Computed values

Within hybrid DFT (HSE06), Zn2BeS3 in Cmc2_1 is found to have a V/N of 18 Å³/atom.
Within optB86b-vdW, orthorhombic BiSbSe3 is found to have a mass density of 6.80 g/cc and a ΔE vs. competing phases of 7 meV/atom.
Within r2SCAN+rVV10, against HSE06's band edges, the point defect H_i in Be2PoTe in P3m1 is found to have a depth of the donor charge transition level from the CBM of 2.18 eV, an acceptor ionization energy of 0.37 eV, an energy separation between the deepest defect level and the nearest band edge of 0.37 eV and a formation energy of H_i⁺ at the VBM of 1.73 eV.
Within DFT (r2SCAN), Ti4VC2N3 in C2/m is found to have a net magnetization of 0.0 Bohr magnetons per atom.
Within DFT (r2SCAN), V4Si2C in Pbam is found to have a K0 of 207 GPa.
Within DFT (r2SCAN), Sc2Ni9Ir in P-6m2 is found to have a V/N of 13 Å³/atom.
strontium nitride fluoride in R-3m was studied in DD-RSH-CAM, where its computed band gap energy Eg from DD-RSH-CAM equals 3.50 eV.
Nb4SiSe8 in P6_3mc was studied in r2SCAN+rVV10, where its net magnetization equals 0.0 Bohr magnetons per atom.
Sc6SiS5 in C2/m was studied in DFT (r2SCAN), where its K0 equals 98 GPa.
Within DFT (r2SCAN), Ag7CuMnGa7O8S8 in P1 is found to have a V/N of 18 Å³/atom.
Within r2SCAN+rVV10, Cs3Ta18W12Sn2Sb4 in C2/m is found to have a weighted surface energy of the Wulff shape of 0.35 J/m2, a percentage of total facet area from the dominant form in the equilibrium morphology of 89 %, an equilibrium crystal shape (ECS) flatness of 14.18, an elongation of the crystal's equilibrium form of 1.11 and a degree of sphericity of the equilibrium crystal habit of 0.35.
Within DFT (r2SCAN), interstitial Cu in Gd2Cr3O12 in Fddd is found to have an effective volume of one added copper atom of -0.7 Å³ and a Δμ_tot of the cell upon incorporation of a single Cu atom of 0.00 μ_B.